Calculated properties

When the recoil ejection of Cl from the surface of Cl/Cu(100) at a coverage of 3.9 atoms/nm² (kick along the outward normal to the Cl atom, which has 4 Cl-Cu bonds to the surface and is outermost, 1.01 nm² cell at 0 K, one trajectory after a recoil of 3.758 eV) is calculated with r2SCAN molecular dynamics (remark: the fragment may still share charge with the slab where its flight was stopped), the instantaneous restoring force experienced by Cl at time 13.26 fs is 1.58 eV/Å, the instantaneous restoring force experienced by Cl at time 24.61 fs is 1.60 eV/Å, the instantaneous restoring force experienced by Cl at time 40.57 fs is 1.28 eV/Å, the instantaneous restoring force experienced by Cl at time 60.02 fs is 0.85 eV/Å and the instantaneous restoring force experienced by Cl at time 79.22 fs is 0.43 eV/Å.